Computed values

## Bi2Se3 on SiH
HSE06 with r2SCAN's spin-orbit shift results
calculated bandgap of SiH: 2.91 eV
calculated bandgap of Bi2Se3: 0.915 eV

## bilayer with SnO on top of MoSSe
HSE06 with r2SCAN's spin-orbit shift results
calculated bandgap of MoSSe: 1.94 eV
calculated bandgap of SnO: 3.96 eV

## bilayer with Ca(OH)2 on top of MoTeS
HSE06 with r2SCAN's spin-orbit shift results
calculated bandgap of MoTeS: 1.49 eV
calculated bandgap of Ca(OH)2: 5.13 eV

## bilayer with phosphorene on top of SnS2
HSE06 with r2SCAN's spin-orbit shift results
remark: unreliable, as it has next to no gap
calculated bandgap of SnS2: 2.46 eV
calculated bandgap of phosphorene: 1.55 eV

## Bi2Te3 on PtSTe
HSE06 with r2SCAN's spin-orbit shift results
remark: unreliable, as it has next to no gap
calculated bandgap of PtSTe: 1.23 eV

## bilayer with CdBr2 on top of antimonene
HSE06 with r2SCAN's spin-orbit shift results
calculated bandgap of antimonene: 1.47 eV
calculated bandgap of CdBr2: 4.38 eV

## bilayer with HfS2 on top of MoSe2
HSE06 with r2SCAN's spin-orbit shift results
calculated bandgap of MoSe2: 1.79 eV
calculated bandgap of HfS2: 2.01 eV

## bilayer with PtO2 on top of PbI2
HSE06 with r2SCAN's spin-orbit shift results
calculated bandgap of PbI2: 2.54 eV
calculated bandgap of PtO2: 3.43 eV

## bilayer with MoTeSe on top of PtSSe
HSE06 with r2SCAN's spin-orbit shift results
calculated bandgap of PtSSe: 2.11 eV
calculated bandgap of MoTeSe: 1.59 eV

## bilayer with GeI2 on top of BiTeI
HSE06 with r2SCAN's spin-orbit shift results
calculated bandgap of BiTeI: 1.17 eV
calculated bandgap of GeI2: 2.66 eV

## InSe on PtO2
HSE06 with r2SCAN's spin-orbit shift results
calculated bandgap of PtO2: 3.43 eV
calculated bandgap of InSe: 2.39 eV

## bilayer with CaFI on top of WTeS
HSE06 with r2SCAN's spin-orbit shift results
calculated bandgap of WTeS: 1.65 eV
calculated bandgap of CaFI: 5.25 eV

## bilayer with YOI on top of TiNBr
HSE06 with r2SCAN's spin-orbit shift results
calculated bandgap of TiNBr: 1.60 eV
calculated bandgap of YOI: 4.44 eV

## bilayer with LaOBr on top of HgI2
HSE06 with r2SCAN's spin-orbit shift results
calculated bandgap of HgI2: 2.56 eV
calculated bandgap of LaOBr: 5.54 eV

## bilayer with HfS2 on top of Mo0.5W0.5Se2
HSE06 with r2SCAN's spin-orbit shift results
calculated bandgap of Mo0.5W0.5Se2: 1.76 eV
calculated bandgap of HfS2: 2.01 eV

## bilayer with Mo0.5W0.5Te2 on top of MoSe2
HSE06 with r2SCAN's spin-orbit shift results
calculated bandgap of MoSe2: 1.79 eV
calculated bandgap of Mo0.5W0.5Te2: 1.29 eV

## bilayer with Sb2Te2Se on top of GeS
HSE06 with r2SCAN's spin-orbit shift results
calculated bandgap of GeS: 2.38 eV
calculated bandgap of Sb2Te2Se: 0.762 eV

## bilayer with SrFI on top of GeS
HSE06 with r2SCAN's spin-orbit shift results
calculated bandgap of GeS: 2.38 eV
calculated bandgap of SrFI: 5.42 eV

## bilayer with PtTe2 on top of WSe2
HSE06 with r2SCAN's spin-orbit shift results
calculated bandgap of WSe2: 1.72 eV
calculated bandgap of PtTe2: 0.646 eV

## Mo0.75W0.25S2 on GaS
HSE06 with r2SCAN's spin-orbit shift results
calculated bandgap of GaS: 3.30 eV
calculated bandgap of Mo0.75W0.25S2: 2.06 eV

## bilayer with In2Se3-tet on top of Sb2Te3
HSE06 with r2SCAN's spin-orbit shift results
calculated bandgap of Sb2Te3: 0.718 eV
calculated bandgap of In2Se3-tet: 1.50 eV

## arsenene on In2Se3-tet
HSE06 with r2SCAN's spin-orbit shift results
calculated bandgap of In2Se3-tet: 1.50 eV
calculated bandgap of arsenene: 2.12 eV

## bilayer with MoSeTe on top of MoTeSe
HSE06 with r2SCAN's spin-orbit shift results
calculated bandgap of MoTeSe: 1.59 eV
calculated bandgap of MoSeTe: 1.59 eV

## bilayer with BiOCl on top of PtS2
HSE06 with r2SCAN's spin-orbit shift results
calculated bandgap of PtS2: 2.62 eV
calculated bandgap of BiOCl: 3.51 eV

## bilayer with PtS2 on top of PtSSe
HSE06 with r2SCAN's spin-orbit shift results
calculated bandgap of PtSSe: 2.11 eV
calculated bandgap of PtS2: 2.62 eV

## bilayer with InSe on top of HfNI
HSE06 with r2SCAN's spin-orbit shift results
calculated bandgap of HfNI: 1.37 eV
calculated bandgap of InSe: 2.39 eV

## Mg(OH)2 on Mo0.25W0.75Se2
HSE06 with r2SCAN's spin-orbit shift results
calculated bandgap of Mo0.25W0.75Se2: 1.74 eV
calculated bandgap of Mg(OH)2: 4.69 eV

## bilayer with Bi2Te2S on top of GaS
HSE06 with r2SCAN's spin-orbit shift results
calculated bandgap of GaS: 3.30 eV

## In2Se3-tet on SbI3
HSE06 with r2SCAN's spin-orbit shift results
calculated bandgap of SbI3: 2.42 eV
calculated bandgap of In2Se3-tet: 1.50 eV

## bilayer with Mo0.25W0.75Se2 on top of ZrSe2
HSE06 with r2SCAN's spin-orbit shift results
calculated bandgap of ZrSe2: 1.08 eV
calculated bandgap of Mo0.25W0.75Se2: 1.74 eV

## bilayer with GeH on top of PtSe2
HSE06 with r2SCAN's spin-orbit shift results
calculated bandgap of PtSe2: 1.74 eV
calculated bandgap of GeH: 1.95 eV

## bilayer with PtTeS on top of HfSSe
HSE06 with r2SCAN's spin-orbit shift results
calculated bandgap of HfSSe: 1.41 eV
calculated bandgap of PtTeS: 1.23 eV